H/Si(100)-(2×1) at 1 ML coverage (one H on each dimerized Si), band of the Si-H stretch of SiH bonded to three Si (4 modes per cell) at the reacting site after the step Si-H* + MoOCl4 → Si-MoOCl3* + HCl, A_cell = 1.2 nm² by rev-vdW-DF2 (remark: the product may have lower forms) → mean length of the stretching bonds 1.501 Å
hydroxylated monoclinic HfO2(-111), with 2.3 terminal OH and 2.3 bridging OH per nm², band of the O-H stretch of OH bonded to Hf (one mode per cell) at the reacting site before the step O-H* + RuCp2 → O-Ru(C5H5)* + CpH, 1.3 nm² cell by PBEsol → mean length of the stretching bonds 0.972 Å
a-SiO₂ surface at a coverage of 4.1 OH/nm², band of the Si-O stretch of OH bonded to Si (mixed with the Si-O stretch of O bonded to Hf and Si; one mode per cell) at the reacting site before the step O-H* + (O)2HfCl2* → (O)3HfCl* + HCl (earlier: HfCl4 binds at O-H and loses Cl as HCl, then the grafted group loses Cl as HCl to another O-H), A_cell = 1.5 nm² by rev-vdW-DF2 (remark: one small patch, and a learned potential made the glass) → mean length of the stretching bonds 1.615 Å
β-Si₃N₄(0001) functionalized with NH₂ at 6.0/nm² and NH at 6.0/nm², band of the antisymmetric C-H stretch of CH3 bonded to N (the higher in wavenumber of 2 such; 2 modes per cell) at the reacting site after the step N-Hf(NH2)(NMe2)2* + NH3 → N-Hf(NH2)2(NMe2)* + HNMe2 (earlier: Hf(NMe2)4 binds at N-H and loses NMe2 as HNMe2, then NH3 replaces the grafted group's NMe2 with NH2, releasing HNMe2), A_cell = 1.5 nm² by PBEsol (remark: another conformer than in r2SCAN+rVV10; the product may have lower forms) → mean length of the stretching bonds 1.104 Å
clean Ge(001)-2×1, band of the Si-H stretch of SiH2 bonded to C and Ge (2 modes per cell) at the reacting site after the step SiH3CH3(g) → SiH2CH3* + H* (at the two atoms of one dimer (bare Ge and bare Ge)), 2.6 nm² cell by rev-vdW-DF2 (remark: the product may have lower forms) → mean length of the stretching bonds 1.500 Å
pristine Ir(111) slab, band of the antisymmetric Mo-Cl stretch of Cl bonded to Ir and Mo (one mode per cell) at the reacting site after the step MoOCl4 → MoOCl3* + Cl*, A_cell = 1.0 nm² by rev-vdW-DF2 (remark: the product may have lower forms) → mean length of the stretching bonds 2.395 Å
OH-terminated α-Al₂O₃(0001) with 15.3 bridging OH nm⁻², band of the symmetric Hf-O stretch of O bonded to C and Hf (mixed with the motion of the slab's own bonds; one mode per cell) at the reacting site after the step O-H* + Hf(OMe)4 → O-Hf(OMe)3* + MeOH, A_cell = 1.4 nm² by rev-vdW-DF2 (remark: the product may have lower forms) → mean length of the stretching bonds 2.019 Å
saturated AlN(10-10) with one Al–OH bond per topmost Al and one N–H bond per topmost N, band of the antisymmetric N-C stretch of CH3 bonded to N (3 modes per cell) at the reacting site after the step O-H* + Hf(NMe2)4 → O-Hf(NMe2)3* + HNMe2, A_cell = 0.9 nm² by PBEsol (remark: the product may have lower forms) → mean length of the stretching bonds 1.443 Å